Computed values

1. HfO2 (Pca21), F on O's site next to N on O's site, charge +1, spin 1/2, on the O site with 3 Hf at a mean 2.10 Å and the O site with 3 Hf at a mean 2.10 Å, about C1 symmetry, nucleus: N with 3 Hf at 2.10 to 2.20 Å, part of the defect and with the most spin: HSE06 (remark: the electron may be partly the host's own) p-orbital spin population in the atom's PAW sphere 0.525 electrons
2. bixbyite In₂O₃ (#206), pair made of indium-site zinc and oxygen-site nitrogen, charge +1, spin 1/2, on the In site with 6 O at a mean 2.19 Å, about C1 symmetry, nucleus: Zn with 5 O at 2.02 to 2.15 Å, part of the defect, 2.34 Å from the atom with the most spin: DD-PBE0 on HSE06 geometries quadrupole coupling constant of ⁶⁷Zn 24.3 MHz, net unpaired spin inside the atomic Voronoi polyhedron 0.013 electrons
3. alpha-quartz SiO₂ (#154), pair made of silicon-site aluminum and silicon-site aluminum, lowest formation energy configuration for each q: DD-r2SCAN (remark: not checked against measurements) relaxation volume in charge state +1 with the Fermi level at the valence band maximum 16.1 Å3, relaxation volume for q = +1, E_F at the CBM 36.8 Å3
4. Mo2C (Pbcn), Cd on Mo's site, rich limits set by the pure elements or spontaneous vacancies, ignoring other compounds: optB86b-vdW on r2SCAN geometries (remark: not checked against measurements) solution energy of Cd under Mo-rich conditions, relative to bulk Cd 2.83 eV, solution energy of Cd under C-rich conditions, relative to bulk Cd 2.55 eV
5. wurtzite AlN co-doped with In (16.7% of cation sites) and Y (16.7% of cation sites), zero stress, one Al₃₂In₈Y₈N₄₈ SQS supercell, coherent switching path through the planar layered-hexagonal structure: r²SCAN (remark: the same calculation in r2SCAN+rVV10 missed its lab check; real films switch at far lower fields) ideal coercive field from the steepest point of the switching energy profile, forward 28.9 MV/cm, backward-switching intrinsic E_c, from the steepest gradient of the energy–polarization path 29.5 MV/cm
6. Y-doped GaN (P63mc, 6.25% of Ga sites substituted, 2.7×10²¹ cm⁻³), periodic charge-neutral doping, pristine r2SCAN lattice constants, SOC not included: HSE06 on r2SCAN geometries (remark: not checked against measurements) ΔE_VBM (doped minus undoped, host cores aligned) -0.094 eV, unfolded spectral weight of the valence band maximum 93 %, yttrium character of the valence band edge 1.5 %, dopant-induced CB edge shift (host-core reference) 0.047 eV, unfolded weight at the conduction band edge E_c 93 %, yttrium character of the conduction band edge 2.7 %
7. a Si vacancy near the interface of Al2O3 on 4H-SiC(0001), 1.4 Å into the 4H-SiC from interface 2, the C face, (000-1), of 4H-SiC against Al2O3, at a site bonded to 4 C: TASK (remark: one site in one model; the defect moves or rebonds away from this site; includes a wider rearrangement of the stack; not converged with the cell's size; the same calculation in HSE06 missed its lab check) effective electron correlation energy, U_eff, of the defect in charge state +1 -0.13 eV
8. In-Zn-O in the amorphous phase (In:Zn at. ratio 1:3), O atom (bonded to 3 In and 1 Zn; 2.75 Å from the defect) at interstitial H (charge +1; as a hydroxyl; nearest metals Zn at 2.3 Å, In at 2.5 Å, In at 2.5 Å, In at 2.7 Å and In at 2.8 Å): LAK on r2SCAN geometries (remark: such values missed their lab check; a learned potential made the glass) C_Q (e²qQ/h) of ¹⁷O -1.79 MHz